crystal, space group, case, theory, remark, mean lateral strain ε_lat [%]
PtNiTe2, P-3m1, +1.5% uniaxial strain along [1-100], DFT (PBE), -, -0.603
TaW3Se5Te3, Pm, +1.5% uniaxial strain along [100], PBE+D3(BJ), doubtful: the cell may not be fully relaxed, -0.319
ordered SnSe0.5Te0.5, "R-3m, no. 166", uniaxial strain ε = +4.5% along [1-100], DFT (PBE), -, -1.322
ScLuO3, "P3m1, no. 156", uniaxial strain ε = -2% along [1-100], DFT (PBEsol), -, 1.122
Pb6SeTe5, P-3m1, +2% uniaxial strain along [11-20], DFT (r2SCAN), -, -0.613
ordered Ba0.5Sr0.5Hf0.5Zr0.5O3, "R-3m, no. 166", uniaxial strain ε = -1% along [1-100], DFT (PBEsol), -, 0.269
tetragonal PbTiO3, P4mm, -0.8% uniaxial strain along [001], DFT (PBE), -, 0.151
SiO2, P6422, -0.75% uniaxial strain along [1-100], DFT (PBEsol), -, 0.242